First-principles data

[HSE06 ΔSCF on r²SCAN+rVV10 geometries] bare a-HfO2 surface, surface Hf atom (bonded to 5 O; 0.8 Å below the surface's top heavy atom) (remark: its lab check passed, but had no case like this; one small patch, and a learned potential made the glass; less sure for a transition metal in a compound): core-level Hf 4f7/2 binding-energy shift (relative to the substrate's own line) = -0.50 eV